LiICl2 (P63/mmc) by DFT-r2SCAN → lowest zone-centre optic mode frequency (negative when imaginary) -31.21 1/cm
Na2CdSnTe4 (I-4, tetragonal) by HISS+SOC → electron effective mass 0.26 m_0